Computed values

* Pb3Zn2HgTe6 [C2/m], on the lattice of Pb3Sn2HgTe6: r2SCAN meta-GGA mean density of states in a window of roughly ±0.4 eV centred on EF 0.227 states/eV per atom
* Pt4Ni [C2/m]: HSE06 hybrid DFT (remark: doubtful: the cell isn't fully relaxed) mean density of states in a window of roughly ±0.4 eV centred on EF 0.521 states/eV per atom, spin polarization near EF -26.74 %, largest local magnetic moment (spin contribution) 1.360 μ_B